{"compound": "Hg3BeTe4", "space_group": "P-43m, no. 215", "method": "r²SCAN+rVV10", "highest phonon frequency [cm-1]": 407, "highest longitudinal phonon frequency at gamma [cm-1]": 404, "mean phonon frequency [cm-1]": 126, "Debye temperature of the mean phonon frequency [K]": 242, "widest phonon gap [cm-1]": 231, "zero point energy [meV/atom]": 23.5}